Simulation summary

Formula & Symmetry & System & Functional & Remark & Total spin moment ms of the cell [μB] & Highest spin magnetic moment among all atomic sites [μB] \\
\hline
magnesium cadmium mercury selenide (Mg2Cd4HgSe7) & R3m & P substitutional on Se (site 3 of 7), 1 in 28 & r2SCAN+D4 & doubtful: the moment doesn't fit the electron count, so bands are partly filled on this k-mesh & 0.556 & 0.113 \\